Simulation summary

When fcc Cu(110) with an ordered adlayer of one H atom per primitive surface cell (primitive surface cell) is calculated with r²SCAN (remark: the layer's order was imposed), the avg. Cu-H bond length, deposit–substrate is 1.61 Å.